DFT results

| crystal | space group | system | theory | mean atomic volume [Å3/atom] |
|---|---|---|---|---|
| monoclinic AsNb3P2 | Cm, #8 | Cm ordering, 50% unlike pairs | PBEsol | 16 |